{"compound": "reaction CH3N* → CH2N* + H* on Si-terminated ZrSi2(021) (axes c < a < b)", "method": "rev-vdW-DF2", "length of the breaking C-H bond in the transition state [Å]": 1.63, "magnitude of the imaginary frequency at the transition state in the rigid-slab approximation [cm-1]": 914, "q_ads(TS), net Bader charge [e]": -1.51, "ZPE correction to E_a,fwd [eV]": -0.17}
{"compound": "wurtzite Al0.75Sc0.25N with Mg on 4.17% of the cation sites and Zr on 4.17% of the cation sites", "system": "stress-free, one quasi-random Al32Sc12Zr2Mg2N48 cell", "method": "HSE06", "static dielectric constant in the c-plane, strain-clamped": 9.24, "low-frequency dielectric constant for E ∥ c, clamped cell": 12.74}
{"compound": "wurtzite Al₀.₆₇Sc₀.₃₃N containing 8.33 at.% gallium relative to total cations", "system": "Al₂₈Sc₁₆Ga₄N₄₈ SQS (one configuration), (0001) film strained biaxially by +3%, homogeneous +P to -P or reverse switching through the layered hexagonal structure", "method": "LDA", "remark": "the same calculation in r2SCAN+rVV10 missed its lab check; real films switch at far lower fields", "homogeneous-switching coercive field from the path's steepest slope, forward [MV/cm]": 6.8, "homogeneous-switching coercive field from the path's steepest slope, backward [MV/cm]": 6.6}
{"compound": "aminated monoclinic HfO2(001), with 3.8 bridging NH2 and 3.8 bridging OH per nm²", "system": "C atom (bonded to 2 H, C and S) of intact adsorbed EtSH, coverage 0.95 per nm²", "method": "r²SCAN ΔSCF on r²SCAN+rVV10 geometries", "remark": "its lab check passed, but had no case like this; the surface is metastable, as it has a lower form", "C 1s XPS binding energy referred to the vacuum level of the surface before adsorption and calibrated to a single measured peak [eV]": 290.67}
{"compound": "H interstitial in 1:2:1 (In:Ga:Zn) amorphous In-Ga-Zn oxide", "system": "independent structural model 8 with 171 atoms", "method": "r2SCAN", "remark": "a learned potential made the glass; not checked against measurements; the RPA puts such levels lower in energy", "depth of the (+1/-1) level below the conduction band edge with each charge state at its most stable site and only the hydride counted at -1 [eV]": -0.61, "thermodynamic (+1/-1) level measured downwards from the conduction band minimum, with the site optimized separately for each charge state [eV]": -0.36}
{"compound": "an adlayer of atomic N on Co/Si-terminated CoSi2(110)", "system": "1.21 nm² cell", "method": "r²SCAN+rVV10//rev-vdW-DF2", "remark": "not checked against measurements; the surface itself rearranges", "integral formation energy per adsorbate at 15.7 nm⁻², referred to gaseous N₂ [eV]": -0.67}
{"compound": "*HCO → *CO + *H over Co(0001)", "method": "rev-vdW-DF2", "remark": "the saddle is mainly another motion than the bond's breaking", "length of the breaking C-H bond in the transition state [Å]": 1.12, "magnitude of the imaginary frequency at the transition state in the rigid-slab approximation [cm-1]": 170, "q_ads(TS), net Bader charge [e]": -0.59, "ZPE correction to E_a,fwd [eV]": -0.06}
{"compound": "gaseous MoO2Et", "system": "name: ethyldioxomolybdenum", "method": "ωB97M-V//ωB97X-D3(BJ)", "C 2p character of the excess-electron orbital in the rearranged anion [%]": 38, "Mo 4d character of the excess-electron orbital in the rearranged anion [%]": 37, "O 2p character of the excess-electron orbital in the rearranged anion [%]": 18, "square root of the mean-square radius of the rearranged anion's excess-electron orbital [Å]": 1.7}
{"compound": "gaseous PH2Me", "system": "name: methylphosphine", "method": "PBE0-D3(BJ)//ωB97X-D3(BJ)", "IP_vert [eV]": 9.53}
{"compound": "the gas-phase reaction SiHBr3 → SiBr2 + HBr", "method": "PBE0-D3(BJ)", "TS imaginary mode frequency (absolute value) [cm-1]": 722, "length of the breaking Si-Br bond in the transition state [Å]": 2.735, "length of the breaking Si-H bond in the transition state [Å]": 1.641, "d(Br–H) at the transition state for the incipient bond [Å]": 1.722}
{"compound": "α-quartz silicon dioxide", "space_group": "No. 154", "system": "As on the O site (AsO)", "method": "r2SCAN", "arsenic Bader net charge at a total defect charge of +4 [e]": 1.35, "arsenic Bader net charge at a total defect charge of +3 [e]": 0.80, "arsenic Bader net charge at a total defect charge of +2 [e]": 0.16, "arsenic Bader net charge at a total defect charge of +1 [e]": -0.49, "arsenic Bader net charge at a total defect charge of 0 [e]": -1.10, "arsenic Bader net charge at a total defect charge of -1 [e]": -1.67}
{"compound": "gallium zinc oxide (amorphous, 1 Ga per 5 Zn)", "system": "Ga atom (neighbours O at 1.83, 1.84, 1.87 and 1.93 Å; nearest metal Zn at 2.87 Å), melt-quench model no. 1, without defects", "method": "HSE06 ΔSCF on r²SCAN geometries", "remark": "not checked against measurements; a learned potential made the glass", "XPS chemical shift ΔE_b of the Ga 2p level relative to its mean in the defect-free film [eV]": 0.11}
{"compound": "wurtzite GaN with Mg on 16.7% of the cation sites and Ti on 16.7% of the cation sites", "system": "stress-free, one quasi-random Ga32Mg8Ti8N48 cell, uniform polarization reversal through the layered hexagonal structure", "method": "r²SCAN+rVV10", "remark": "this method missed its lab check; real films switch at far lower fields", "homogeneous-switching coercive field from the path's steepest slope, forward [MV/cm]": 25.0, "homogeneous-switching coercive field from the path's steepest slope, backward [MV/cm]": 25.7}
{"compound": "hydroxylated α-Al₂O₃(0001) surface with 15.3 bridging OH groups per nm²", "system": "F atom (bonded to Si; accepting an H bond from O; one of 2 alike) of intact adsorbed SiF2, coverage 0.73 × 10¹⁴ cm⁻²", "method": "r²SCAN ΔSCF on r²SCAN+rVV10 geometries", "remark": "its lab check passed, but had no case like this", "F 1s XPS binding energy referred to the vacuum level of the surface before adsorption and calibrated to a single measured peak [eV]": 689.97}
{"compound": "4H-carborundum", "system": "F-N pair (F_C–Nᵢ), 4H polytype, charge +1, spin 1/2, on the hexagonal site of C, about Cs symmetry, nucleus: Si with 4 C at 1.88 to 1.90 Å, 3.02 Å from the atom with the most spin, mean of 2 alike", "method": "HSE06", "remark": "a lower, rearranged state exists; the isotropic part lacks core polarization", "²⁹Si HFC A_xx (principal value of smallest magnitude) [MHz]": -1.61, "²⁹Si principal hyperfine coupling constant (intermediate in magnitude) [MHz]": -1.96, "silicon-29 hyperfine interaction along the principal axis of strongest coupling [MHz]": -4.45}
{"compound": "amorphous phase of In-Ga-Zn-O with 4:1:1 cation stoichiometry", "system": "O atom (bonded to 4 In; 2.75 Å from the defect) at an O vacancy holding one H (charge -1; as H on metal; the missing O was bonded to 4 In; nearest metals In at 1.8 Å, In at 2.0 Å, In at 2.6 Å, In at 2.8 Å and In at 3.4 Å)", "method": "r2SCAN", "remark": "such values missed their lab check; a learned potential made the glass; it may ionize in a larger cell; metals trap two of the electrons, and in HSE06 such forms are almost never as stable as charge +1", "¹⁷O quadrupole coupling constant (C_Q) [MHz]": -1.71, "EFG asymmetry parameter η": 0.02}
{"compound": "an isolated pair of neutral Sc and Re atoms", "system": "lowest electronic state found, head-on collision, by centre-of-mass energy", "method": "scalar-relativistic PBE0", "remark": "not checked against measurements; lacks spin-orbit coupling, which matters here", "distance of closest approach at 1 eV [Å]": 1.707, "distance of closest approach at 3 eV [Å]": 1.618, "distance of closest approach at 10 eV [Å]": 1.466, "distance of closest approach at 30 eV [Å]": 1.284, "distance of closest approach at 100 eV [Å]": 1.053}
{"compound": "amorphous phase of In-Ga-Zn-O with 1:3:2 cation stoichiometry", "system": "O atom (bonded to 1 In, 1 Ga and 1 Zn; 3.36 Å from the defect) at an O vacancy (charge +2; the missing O was bonded to 2 In and 1 Ga; nearest metals Ga at 2.0 Å, Ga at 2.4 Å, In at 2.4 Å, In at 3.0 Å and Ga at 3.0 Å)", "method": "r2SCAN", "remark": "such values missed their lab check; a learned potential made the glass; includes a lasting rearrangement of the glass", "¹⁷O quadrupole coupling constant (C_Q) [MHz]": 5.69, "EFG asymmetry parameter η": 0.37}
{"compound": "a Si dangling bond (backed by three Si) near the interface of Si2N2O on Si(001)", "system": "1.0 Å into the Si from interface 2, total charge 0, reaction: Si-H + H2O → Si-OH + H2", "method": "RPBE", "remark": "one path at one site in one model; the bonds that change differ from those named; not checked against measurements", "initial-state energy relative to the isolated neutral passivated site and gas-phase H₂O [eV]": 1.12, "transition state (TS) energy with the non-interacting neutral passivated defect and H₂O gas molecule as the reference [eV]": 2.18, "FS energy vs. lone neutral passivated center and H₂O(g) [eV]": 1.12}
{"compound": "OH adsorbed on amorphous InGaZnO4 with 6.9 OH per nm²", "system": "coverage 0.86 per nm², intact", "method": "RPBE-D3//r²SCAN+rVV10", "remark": "not checked against measurements; one small patch, and a learned potential made the glass; the surface is metastable, as it has a lower form", "adsorption energy, defined as E(adsorbate/surface) − E(surface) − E(free adsorbate) [eV]": -1.13}
{"compound": "nickel monoaluminide", "space_group": "No. 221", "system": "compressive loading in the [111] direction, uniaxial stress state", "method": "r2SCAN", "remark": "past the first instability in r2SCAN", "transverse strain ε_⊥ orthogonal to [11̄0] and the load under an applied compressive strain of 12% [%]": 2.5, "transverse strain ε_⊥ orthogonal to [11̄0] and the load under an applied compressive strain of 14% [%]": 2.9, "transverse strain ε_⊥ orthogonal to [11̄0] and the load under an applied compressive strain of 16% [%]": 3.3, "transverse strain ε_⊥ orthogonal to [11̄0] and the load under an applied compressive strain of 18% [%]": 3.8, "transverse strain ε_⊥ orthogonal to [11̄0] and the load under an applied compressive strain of 20% [%]": 4.3, "transverse strain ε_⊥ orthogonal to [11̄0] and the load under an applied compressive strain of 22% [%]": 4.9}
{"compound": "β-trisilicon tetranitride", "system": "Rh interstitial (Rhᵢ), M_tot = 0 μ_B at q = -1, M_tot = 1 μ_B at q = -2", "method": "HSE06", "remark": "one charge is never the lowest (negative U); from an extrapolated curve; such values missed their lab check", "reorganization energy in charge state -2, from the optimized geometry of charge state -1 [eV]": 0.99, "Huang–Rhys factor for lattice relaxation after the charge-state change -1 → -2, evaluated in charge state -2": 22}
{"compound": "zinc-blende InP", "space_group": "F-43m", "system": "O on P's site, charge -1, no free-carrier scattering, 1e20 defects/cm³", "method": "HSE06 (partly with r²SCAN force constants) + T-matrix and Boltzmann transport", "remark": "the same calculation in r2SCAN missed its lab check on dopants that give free carriers; from a small supercell, whose images affect the defect strongly", "average defect scattering rate of 0.5 THz phonons from mass contrast alone [ns⁻¹]": 0.00076, "average defect scattering rate of 1 THz phonons from mass contrast alone [ns⁻¹]": 0.014, "average defect scattering rate of 1.5 THz phonons from mass contrast alone [ns⁻¹]": 0.11, "average defect scattering rate of 2 THz phonons from mass contrast alone [ns⁻¹]": 0.60, "average defect scattering rate of 3 THz phonons from mass contrast alone [ns⁻¹]": 0.54}
{"compound": "amorphous Al₂O₃ with an amorphous HfO₂ overlayer", "system": "Al atom (bonded to 5 O at 1.81 to 1.92 Å; 0.5 Å into the amorphous Al2O3 from the interface) in a stack", "method": "HSE06", "remark": "one small model of the interface", "net charge on Al from ground-state IAO population analysis [e]": 1.28}